Calculated properties

[RPBE//r2SCAN+rVV10] pristine Ru(0001), reaction C6H9* + H2O → hexyne + OH* at a full inhibitor layer of 3-hexyne (bound by hexyne → C6H9* + ½ H2; 3.2 per nm²), slab cell with a surface area of 1.57 nm² (remark: r2SCAN+rVV10 missed its lab check on layers' densities and losses; a higher saddle may lie on the way): activation barrier (from the adsorbed state) = 0.99 eV, transition-state energy (relative to the separated reactants) = 1.41 eV
[r2SCAN+rVV10] δ-ZnCl2(100), ligand transfer Cl* + HCOOH → HCOO* + HCl, which hands HCOO to a top Zn atom (originally bonded to 4 Cl), 1.82 nm² cell (remark: this method missed its lab check on barriers; a lower path may exist): activation barrier (from the adsorbed state) = 1.09 eV, transition-state energy (relative to the separated reactants) = 0.59 eV, reverse barrier (from the adsorbed products) = 0.66 eV, overall barrier (largest rise from any state to a later one, desorption included) = 1.09 eV
[RPBE//r2SCAN+rVV10] clean stepped Si(001)-2×1 with rebonded SB steps, reaction Si3H8(g) → SiH(SiH3)2* + H* (dissociative adsorption) at two neighbouring rebonded atoms at a step's foot (bare Si and bare Si), lateral cell area of 4.73 nm² (remark: r2SCAN+rVV10 missed its lab check on barriers; other bonds change too; the steps were kept buckled, though a level form with spins is lower in some methods): activation barrier (from the adsorbed state) = 0.00 eV, transition-state energy (relative to the separated reactants) = 0.11 eV, overall barrier (largest rise from any state to a later one) = 0.11 eV
[optB88-vdW//r2SCAN+rVV10] amorphous Si₂N₂O substrate exposing 1.7 NH₂, 3.4 OH and 3.4 NH sites per square nanometer, reaction O-H* + BCl3 → O-BCl2* + HCl, slab cell with a surface area of 1.18 nm² (remark: r2SCAN+rVV10 missed its lab check on barriers; a lower path may exist; a proton moves first, over the path's highest saddle; includes a surface proton's move; its edge-sharing tetrahedra may be unusually reactive; one patch of a glass that a learned potential made; the slab has a lower form): activation barrier (from the adsorbed state) = 0.23 eV
[optB88-vdW//r2SCAN+rVV10] a-SiO₂ with an OH site density of 4.1 sites/nm², reaction O-H* + GaMe3 → O-GaMe2* + CH4 (GaMe3 = trimethylgallium), slab cell with a surface area of 1.45 nm² (remark: r2SCAN+rVV10 missed its lab check on barriers; one patch of a glass that a learned potential made; the slab has a lower form): activation barrier (from the adsorbed state) = 0.28 eV, transition-state energy (relative to the separated reactants) = -0.48 eV
[r2SCAN+rVV10] 2×1-reconstructed Ge(001) with a single atomic layer of Si at the surface, otherwise H-saturated, reaction Cl* + H* → HCl(g) (recombinative desorption; both atoms leave one Si atom) with both atoms from the first of two neighbouring top atoms that aren't dimerised (SiH-Cl and SiH-H), lateral cell area of 2.56 nm² (remark: this method missed its lab check on barriers): activation barrier = 2.74 eV, reverse barrier (from the adsorbed products) = 0.46 eV
[r2SCAN+rVV10] amorphous Al2O3 with 7.2 OH per nm², reaction HfCp2Me2 → Hf(C5H5)2Me* + Me* (HfCp2Me2 = bis(cyclopentadienyl)dimethylhafnium), 1.11 nm² cell (remark: this method missed its lab check on barriers; includes a surface proton's move; one patch of a glass that a learned potential made; other bonds change too; the slab has a lower form): activation barrier (from the adsorbed state) = 1.17 eV
[optB88-vdW//r2SCAN+rVV10] Cu₂O(100) surface bearing 5.6 bridging OH groups per nm², representing the native oxide of copper, reaction C4H12NOSi* + H2O → C4H13NOSi + OH* at a full inhibitor layer of bis(dimethylamino)dimethylsilane (bound by SiMe2(NMe2)2 + H* → SiC4H12N* + C2H7N; 1.4 per nm²), slab cell with a surface area of 1.43 nm² (remark: r2SCAN+rVV10 missed its lab check on layers' densities and losses; the saddle may be that of another motion): activation barrier (from the adsorbed state) = 1.44 eV, transition-state energy (relative to the separated reactants) = 0.85 eV
[r2SCAN+rVV10] otherwise bare Ge(001)-(2×1), reaction SiCl2* → SiCl* + Cl* (decomposition of an adsorbed fragment; the group's Cl moves to a surface Ge atom that is bonded to its site) bridging neighbouring atoms of two dimers in one row (Ge and Ge), lateral cell area of 2.56 nm² (remark: this method missed its lab check on barriers): activation barrier = 0.67 eV, reverse barrier = 0.65 eV
[HSE06-D3(BJ)//r2SCAN+rVV10] F-terminated bixbyite In₂O₃(111) (3.4 F nm⁻²), ligand transfer F* + HI → I* + HF, which hands I to a top In atom (originally bonded to 3 O and 3 F), A = 1.78 nm² per surface cell (remark: r2SCAN+rVV10 missed its lab check on barriers): activation barrier (from the adsorbed state) = 0.54 eV, transition-state energy (relative to the separated reactants) = 0.18 eV, reverse barrier (from the adsorbed products) = 2.18 eV, overall barrier (largest rise from any state to a later one, desorption included) = 1.03 eV
[r2SCAN+rVV10] fluorinated rutile SnO₂(110) slab with 9.3 surface F per nm², ligand transfer F* + SiCl4 → Cl* + SiFCl3, which hands Cl to a top Sn atom (originally bonded to 5 O and 1 F), A = 1.29 nm² per surface cell (remark: this method missed its lab check on barriers; sensitive to the slab's thickness): activation barrier (from the adsorbed state) = 1.14 eV, transition-state energy (relative to the separated reactants) = 0.69 eV, reverse barrier (from the adsorbed products) = 1.92 eV, overall barrier (largest rise from any state to a later one, desorption included) = 1.14 eV
[RPBE//r2SCAN+rVV10] hydroxylated m-ZrO₂(1̄11) (4.5 bridging OH nm⁻²), reaction O-H* + ZrCp(NMe2)3 → O-Zr(C5H5)(NMe2)2* + HNMe2 (first ligand exchange), lateral cell area of 1.33 nm² (remark: r2SCAN+rVV10 missed its lab check on barriers; the saddle covers only part of the step; the saddle may be that of another motion): activation barrier (from an intermediate) = 0.29 eV, transition-state energy (relative to the separated reactants) = 0.74 eV, reverse barrier (from the adsorbed products) = 0.11 eV, overall barrier (largest rise from any state to a later one, desorption included) = 1.26 eV
[rev-vdW-DF2//r2SCAN+rVV10] Al(111) with 3.6 Cl/nm² on the terrace, etch step *AlCl + *Cl → AlCl2(g) (the Al is an adatom, and takes Cl from the terrace), A = 1.10 nm² per surface cell (remark: not checked against measurements; another form of the site takes a further ligand with no barrier; other bonds change too; the saddle may be that of another motion): activation barrier (from the start of the path) = 0.36 eV, reverse barrier (from the adsorbed products) = 0.45 eV
[ωB97M-V//r2SCAN+rVV10] beta-Si₃N₄ (0001) surface, 6.0 NH₂/nm² + 6.0 NH/nm², reaction N-MoCl4* + NH3 → N-MoCl3(NH2)* + HCl (co-reactant's ligand exchange; following N-H* + MoCl5 → N-MoCl4* + HCl; the grafted Mo is bonded to one N of the surface; one surface proton has also moved), lateral cell area of 1.50 nm² (remark: r2SCAN+rVV10 missed its lab check on barriers): activation barrier (from the adsorbed state) = 1.38 eV, transition-state energy (relative to the separated reactants) = 0.47 eV
[HSE06-D3(BJ)//r2SCAN+rVV10] pristine mixed-dimer-terminated InP(001)-2×4, reaction AsH3(g) → AsH2* + H* (dissociative adsorption; AsH2 goes to the In atom and H to the P atom) at the two atoms of one dimer (bare In and bare P), lateral cell area of 2.77 nm² (remark: r2SCAN+rVV10 missed its lab check on barriers): activation barrier (from the adsorbed state) = 0.90 eV, transition-state energy (relative to the separated reactants) = 0.25 eV, reverse barrier = 1.40 eV
[r2SCAN+rVV10] HfO₂(1̄11) (monoclinic, fluorinated surface, 18.3 F/nm²), etch step *HfF4 + *O + HF(g) + H2O(g) → *HfF4-F + *O-H + H2O(g) (HF splitting its H-F bond over HfF4 and O, with H2O as the proton's relay), seven-coordinate hafnium site, initial bond distances 1.96, 1.98, 2.22 Å to oxygen and 2.01, 2.05, 2.14, 2.34 Å to fluorine, 1.31 nm² cell (remark: not checked against measurements; a barrierless path may exist; a better way to the gas may need less; a higher saddle may lie on the way; a lower path may exist; no saddle was found; other bonds change too; the surface is metastable, as it has a lower form): activation barrier (from the start of the path) = 2.47 eV
[HSE06-D3(BJ)//r2SCAN+rVV10] H-covered Si(001)-2×1, with one Ga atom just under the site, reaction H* + H* → H2(g) (recombinative desorption) at neighbouring atoms of two dimers in one row (Si-H and Si-H), 2.36 nm² cell (remark: r2SCAN+rVV10 missed its lab check on barriers; its electronic state is in doubt): activation barrier = 1.88 eV, reverse barrier (from the adsorbed products) = 0.63 eV
[rev-vdW-DF2//r2SCAN+rVV10] bare anatase TiO2(101), etch step Cl2(g) → Cl (on 1 O) + Cl (on 1 Ti) (Cl2 breaking its Cl-Cl bond), 1.16 nm² cell (remark: not checked against measurements): activation barrier (from the adsorbed state) = 0.79 eV, transition-state energy (relative to the separated reactants) = 0.43 eV, reverse barrier = 0.40 eV, overall barrier (largest rise from any state to a later one) = 0.79 eV
[HSE06-D3(BJ)//r2SCAN+rVV10] bare a-InGaZnO₄, etch step CCl4(g) → CCl3 (on 1 Ga and 1 O) + Cl (on 2 Zn) (CCl4 breaking its C-Cl bond), A = 1.16 nm² per surface cell (remark: not checked against measurements; one patch of a glass that a learned potential made; the saddle may be that of another motion): activation barrier (from the adsorbed state) = 0.62 eV, transition-state energy (relative to the separated reactants) = -0.35 eV, reverse barrier = 2.73 eV, overall barrier (largest rise from any state to a later one) = 0.62 eV
[RPBE//r2SCAN+rVV10] bare W(110), reaction Hacac → acac* + H* (by O-H scission; Hacac = acetylacetone (enol)), 1.13 nm² cell (remark: r2SCAN+rVV10 missed its lab check on barriers): activation barrier (from the adsorbed state) = 0.78 eV, transition-state energy (relative to the separated reactants) = 0.14 eV
[RPBE//r2SCAN+rVV10] Rh(111) with 9.1 F/nm² on the terrace, etch step *RhF3 + *F → RhF4(g) (the Rh is an adatom, and takes F from the terrace), A = 0.99 nm² per surface cell (remark: not checked against measurements; its electronic state is in doubt; r2SCAN+rVV10's magnetism here may be an artefact): activation barrier = 0.14 eV, reverse barrier (from the adsorbed products) = 0.63 eV
[r2SCAN+rVV10] H-precovered 4H-SiC(0001̄) surface with bilayer steps, bare only where the reaction needs open sites, reaction Si2H6(g) → SiH3* + SiH3* (dissociative adsorption; SiH3 goes to the C atom and SiH3 to the Si atom) at an atom of a step's edge and a top atom bonded to it (bare Si and bare C), lateral cell area of 2.62 nm² (remark: this method missed its lab check on barriers): activation barrier (from the adsorbed state) = 0.04 eV, transition-state energy (relative to the separated reactants) = -0.55 eV, overall barrier (largest rise from any state to a later one) = 0.04 eV
[rev-vdW-DF2//r2SCAN+rVV10] clean TiN(100), reaction RuO4 → RuO4* (between the inhibitors) at a full inhibitor layer of benzotriazole (bound by benzotriazole → C6H4N3* + ½ H2; 5.0 per nm²), less one molecule per cell,, slab cell with a surface area of 1.78 nm² (remark: not checked against measurements; the adsorbed precursor is ionized, so this holds only at about one per cell; the top may be a constrained point on the way into the layer): activation barrier (from the adsorbed state) = 1.02 eV
[r2SCAN+rVV10] Ir(111) with 8.8 F/nm² on the terrace, etch step *IrF4 + *F → IrF5(g) (the Ir is an adatom, and takes F from the terrace), A = 1.02 nm² per surface cell (remark: not checked against measurements; its electronic state is in doubt): activation barrier (from the start of the path) = 0.66 eV, reverse barrier (from the adsorbed products) = 0.17 eV